* TlP5 (0 1 0) surface (Pmc2_1), top layer Tl, then P, from the bulk band edges: DFT-r2SCAN ionization potential 4.84 eV
* CdZn3O4 (Pmn2_1), Li replacing Cd, at the defect's most favorable μ limit: r²SCAN with HSE06 band edges (remark: further charges may be stable) formation energy with Fermi level at valence band top (charge 0) 1.55 eV, formation energy with Fermi level at valence band top (charge -1) 1.91 eV